DFT results

At the r²SCAN+rVV10 level, the reaction O-H* + Zr(NMe2)4 → O-Zr(NMe2)3* + HNMe2 (Zr(NMe2)4 = tetrakis(dimethylamido)zirconium) at a full inhibitor layer of (dimethylamino)trimethylsilane (bound by SiMe3(NMe2) + H* → SiC3H9* + C2H7N; 3.0 per nm²), less one molecule per cell, on hydroxylated monoclinic ZrO2(-111) with 4.5 bridging OH nm⁻² (supercell area of 1.33 nm²) (remark: an unconfirmed saddle) shows a Bader charge on the reacting O atom in the transition state of -1.29 e, a Bader charge on the reacting H atom in the transition state of 0.57 e, a Bader charge on the reacting Zr atom in the transition state of 2.40 e and a Bader charge on the reacting N atom in the transition state of -1.25 e.

According to RPA@PBEsol//r²SCAN+rVV10, SiMe3Cl adsorbed on bare monoclinic HfO2(-111) (coverage 0.76 per nm², intact) (remark: not checked against measurements; at best metastable, as a reacted form is lower in r2SCAN+rVV10) has a binding energy to the surface (negative if bound) of -0.65 eV.

At the r²SCAN+rVV10//PBE0-D3(BJ) level, the gas-phase reaction SiI(CH3)3 → C2H6 + SiICH3 (remark: not checked against measurements) shows a reaction enthalpy at 298 K of 255.9 kJ/mol.

According to transition-state theory with Eckart tunneling on ωB97M-V//ωB97X-D3(BJ), the gas-phase reaction HfCpCl3 + Si(OH)2(OSiH3)2 → Hf(OSi(OH)(OSiH3)2)Cl3 + CpH (second reactant: a molecular model of a geminal silanol; surface modeled: silica) (remark: not checked against measurements; another of the model's groups binds in the highest saddle, which may lie too low; part of the path wasn't followed, so the barrier may be higher) has a log10 k_HPL at 100 °C (k in cm³/molecule/s) of -23.7, a log10 k_HPL at 200 °C (k in cm³/molecule/s) of -22.6, a log10 k_HPL at 300 °C (k in cm³/molecule/s) of -21.8 and a log10 k_HPL at 400 °C (k in cm³/molecule/s) of -21.1.